| Formula | Space group | System | Theory | Wavenumber of the lowest-lying optical phonon at the Brillouin zone centre (negative if imaginary) [cm⁻¹] |
|---|---|---|---|---|
| CdPb2SeTe2 | I-4m2 | - | r2SCAN | -28.44 |
| B20 NiSi | - | +2.4% uniaxial strain along [001] | PBEsol | 93.78 |
| tetragonal HfPd<sub>2</sub>Ag | P4/mmm | - | HSE06 | 37.23 |
| rhombohedral LiSnAs | R-3m | -2% biaxial strain in the (10-10) plane | PET-OMAD-S (machine-learned potential) | 66.44 |